Compound; Space group; Theory; Result
HgW2S4; P-3m1; r2SCAN; magnetic moment per atom 0.00 Bohr magnetons per atom
ZnGa5ZrN7; P21; r2SCAN; "volumetric mass density 5.97 g/cm^3; E_hull (compound itself excluded from the hull) 44 meV per atom; cohesive energy (E_coh) 4.66 eV/atom"